formula  system  method  remark  result
clean (2 × 1) Si(001) surface  band of the Si-Ge stretch of GeH3 bonded to Si (mixed with the motion of the slab's own bonds; one mode per cell) at the reacting site after the step GeH4(g) → GeH3* + H* (at the two atoms of one dimer (bare Si and bare Sn)), in-plane cell area of 2.4 nm²  PBEsol  not checked against measurements; the product may have lower forms; less sure, as it couples to atoms that were held; rough, from few k-points  infrared intensity per cell, sum of the two in-plane polarizations 16 km/mol
atomic Cl on the Ni-terminated δ-Ni2Si(100) surface  axes b < a < c, 1.9 Cl atoms/nm², most stable site  RPBE on rescaled rev-vdW-DF2 geometries  the same calculation in rev-vdW-DF2 missed its lab check on pure metals; the clean slab may be magnetic  binding energy of Cl with respect to gaseous HCl less half a H2 molecule, negative if exothermic -0.82 eV